First-principles data

| formula | system | functional | remark | shift of the top interface's electron barrier from the stoichiometric interface's [eV] |
|---|---|---|---|---|
| short-circuited TiN(111)/Hf0.5Zr0.5O2(001)/TiN(111) capacitor with a polar Pca2_1 film and Ti-terminated electrodes | 8 cation planes thick, ordered alloy, rock-salt TiN strained to fit the film, abrupt single-domain model, polarization counted from cubic fluorite, with W in place of all the outermost cations and 1 O added for each outermost cation at its top interface, polarized away from the top interface | PBEsol on r2SCAN+rVV10 geometries | not checked against measurements; the film became distorted at an interface; the reference film became distorted at an interface | 1.16 |